Q: What does r2SCAN give for Sc3Ru2NiSn3 (P-62m)?
A: The mean atomic volume is 18 Å³/atom.

Q: What does r2SCAN give for orthorhombic WSi2C3 (Imm2)?
A: The mean atomic volume is 11 Å³/atom.

Task: estimate the r2SCAN+SOC result for monoclinic WYN3 (C2/m).
Answer: mean atomic volume 14 Å³/atom

Q: What does r2SCAN give for tetragonal SnZrHf (P4/nmm)?
A: The mean atomic volume is 23 Å³/atom.

Q: What does vdW-DF-C09 give for rhombohedral Zn3MgGe2O8 (R-3m)?
A: The mean atomic volume is 10 Å³/atom.

Q: What does r2SCAN give for orthorhombic NiVSi (Pnma)?
A: The mean atomic volume is 12 Å³/atom.

Task: estimate the MACE-MPA-0 (machine-learned potential) result for Ti6TlSnC2 (Fm-3m).
Answer: mean atomic volume 15 Å³/atom

Task: estimate the PBEsol result for tetragonal Ga3PtMg (I4mm).
Answer: mean atomic volume 18 Å³/atom

Task: estimate the r2SCAN result for Mg3La3Pd2In (P-62m).
Answer: mean atomic volume 25 Å³/atom

Task: estimate the HSE06 result for trigonal Pd12TiZr3 (P-3m1).
Answer: mean atomic volume 16 Å³/atom

Q: What does WC give for orthorhombic WHf5 (Cmmm)?
A: The mean atomic volume is 20 Å³/atom.

Q: What does PET-MAD-S 1.6 (machine-learned potential) give for RaAs2O6 (P-31m)?
A: The mean atomic volume is 14 Å³/atom.

Task: estimate the r2SCAN result for Cs4IrS3O (P1) (remark: not the ground state).
Answer: mean atomic volume 33 Å³/atom

Q: What does PET-OMat-S (machine-learned potential) give for monoclinic CrCs4SeS3 (Cm)?
A: The mean atomic volume is 39 Å³/atom.

Task: estimate the AM05 result for tetragonal TaHfSi (P4/mbm).
Answer: mean atomic volume 17 Å³/atom

Task: estimate the PET-MAD-S 1.6 (machine-learned potential) result for orthorhombic Pb2SrF6 (Immm).
Answer: mean atomic volume 17 Å³/atom

Task: estimate the HSE06+D3 result for ZrTiSe6 (P-1).
Answer: mean atomic volume 23 Å³/atom

Task: estimate the PET-OMat-S (machine-learned potential) result for orthorhombic ZnCo2Y2 (Immm).
Answer: mean atomic volume 18 Å³/atom

Task: estimate the r2SCAN+D3(BJ)-ATM result for rhombohedral AlZnPS (R3m).
Answer: mean atomic volume 20 Å³/atom

Task: estimate the SevenNet-0 (machine-learned potential) result for Mn2Co8AlIn5 (P2/m).
Answer: mean atomic volume 14 Å³/atom

Task: estimate the PBEsol result for Sc2In2Al3N7 (Cm).
Answer: mean atomic volume 10 Å³/atom

Q: What does MACE-MPA-0 (machine-learned potential) give for orthorhombic Zn2Ca2S3O (Pmm2)?
A: The mean atomic volume is 18 Å³/atom.

Task: estimate the MACE-MPA-0 (machine-learned potential) result for monoclinic Ta2ScLaO8 (P2).
Answer: mean atomic volume 13 Å³/atom

Q: What does MACE-MPA-0 (machine-learned potential) give for monoclinic Sr12Si3GeO4 (Pm)?
A: The mean atomic volume is 26 Å³/atom.

Task: estimate the HSE06 result for monoclinic Al3Pt2SrBa (Cm).
Answer: mean atomic volume 23 Å³/atom

Q: What does PBEsol give for BeCdSn2As4 (I-4)?
A: The mean atomic volume is 25 Å³/atom.

Task: estimate the PET-OMAD-S (machine-learned potential) result for monoclinic GaY4LaSe4 (Cm).
Answer: mean atomic volume 24 Å³/atom

Q: What does HSE06 give for monoclinic Al2Cu8Pt3Co (Pm) (remark: doubtful)?
A: The mean atomic volume is 13 Å³/atom.

Task: estimate the r2SCAN result for Sc4TeS3Se (P-1).
Answer: mean atomic volume 22 Å³/atom

Q: What does r2SCAN give for tetragonal Ag4LaBa3 (P4/mmm)?
A: The mean atomic volume is 32 Å³/atom.

Task: estimate the r2SCAN result for NaBa2O6I (Fm-3m).
Answer: mean atomic volume 14 Å³/atom

Task: estimate the PBEsol result for orthorhombic Ga3In3P2As4 (C222).
Answer: mean atomic volume 24 Å³/atom